Simulation summary

1. H₂O₂/HCl-mediated oxidation of the Ge-Ge bond of GeH(GeH₃)₂-GeH₃ (cluster model for Ge) in water, 3 additional explicit water molecules, 1 M preassociated etchant, single-step oxidation: ωB97M-V/SMD//B3LYP-D4 (remark: this method missed its lab check; probably too high, as this functional overestimates saddles with a long O-O bond; ωB97M-V's barriers for Ge and SiGe are far above those from measured etch rates) Gibbs energy barrier at 25 °C (largest rise from the reactants or any minimum reached first) 150.8 kJ/mol, log10 of the Eyring rate per bond in s⁻¹ (25 °C, 1 mol/L of preassociated etchant) -13.6
2. breaking of the Si-N bond of Si(OSiH₃)(NH₂)₂-NHSiH₃ by HF together with HCl in water (silicon oxynitride cluster model), reactants plus 3 explicit H2O, preformed etchant complex conc. 1 M, associative mechanism: LC-ωPBE-D3(BJ)/SMD//B3LYP-D4 (remark: this method missed its lab check; probably overstates the barrier, as another protonated group would leave first; ωB97M-V's Si-N barriers are far below those from measured etch rates) Gibbs energy barrier at 25 °C (largest rise from the reactants or any minimum reached first) 37.2 kJ/mol, log10 of the Eyring rate per bond in s⁻¹ (25 °C, 1 mol/L of preassociated etchant) 6.3